Calculated properties

Within HSE12s, I6 Sn1 Zr1 (R-3, no. 148) is found to have a computed band gap of 1.7 eV.
Within HSE, Mg3 Se2 Te2 Zn1 (R3m, no. 160) is found to have a computed band gap of 2.2 eV.
Sn3GeS6Se2 (P3m1) was studied in LDA, where its computed band gap equals 0.3 eV.
CaPd2PGe (I4mm) was studied in HSE, where its computed band gap equals 0.0 eV.
Within HSE, Fe5 Sn1 (Cmmm, no. 65) (lattice parameters set to Fe5Ge values) is found to have a computed band gap of 0.0 eV.
C1 Ca2 F2 N2 (P-3m1, no. 164) was studied in HSE, where its computed band gap equals 5.3 eV.
Be1 S4 Zn3 (R3m, no. 160) was studied in PBE0, where its computed band gap equals 4.5 eV.
As2 B3 Sb1 (I-4m2, no. 119) (at a pressure of 10 GPa) was studied in HSE, where its computed band gap equals 1.4 eV.